DFT results

YRhPt (Imma), neutral Rh-on-Pt antisite defect (RhPt), 36-atom cell, from the pure elements by r2SCAN => defect formation energy 0.6 eV
CaPt7Sb2P2 (I4/mmm), neutral Sb vacancy, 24-atom cell, from the pure elements by PET-OMat-S (machine-learned potential) => defect formation energy 2.3 eV
La2PtZn3Ga4 (P-4m2), neutral Zn-on-La antisite defect (ZnLa), 30-atom cell, from the pure elements by PET-MAD-S 1.6 (machine-learned potential) => defect formation energy 3.7 eV
InAlAsSb (R3m), neutral Al vacancy, 28-atom cell, from the pure elements by MACE-MPA-0 (machine-learned potential) => defect formation energy 1.5 eV
Y2Nb2C3 (P-1), neutral vacant C site (VC) (next to 2 Nb), 35-atom cell, from the pure elements by PBEsol => defect formation energy 1.6 eV
K2CuP (Cmcm), neutral P-on-Cu antisite, 32-atom cell, from the pure elements by BLYP+D3(BJ) (remark: doubtful: it includes the strain energy of another functional's geometry) => defect formation energy 0.2 eV
La2HfZrO7 (Imma), neutral vacant Hf site (VHf), 44-atom cell, from the pure elements by r2SCAN => defect formation energy 18.1 eV
Co2AgAl4 (R-3m), neutral Ag-on-Co antisite defect (AgCo), 28-atom cell, from the pure elements by MS0 (remark: doubtful: it includes the strain energy of another functional's geometry) => defect formation energy 0.3 eV
La8Sn5Te (I-4), neutral Sn-on-La antisite (site 1 of 2), 28-atom cell, from the pure elements by r2SCAN => defect formation energy 1.3 eV
CoGeTe (Pbca), neutral Te-on-Co antisite defect (TeCo), 24-atom cell, from the pure elements by WC (remark: doubtful: it includes the strain energy of another functional's geometry) => defect formation energy 2.9 eV
HfRh6Ga (P4/mmm), neutral vacant Rh site (VRh) (site 1 of 2), 32-atom cell, from the pure elements by MACE-MPA-0 (machine-learned potential) => defect formation energy 1.8 eV
YFe4Ni8 (C2/m), neutral vacant Ni site (VNi) (10-fold site), 26-atom cell, from the pure elements by HSE06 (remark: doubtful: it includes the strain energy of another functional's geometry) => defect formation energy 1.7 eV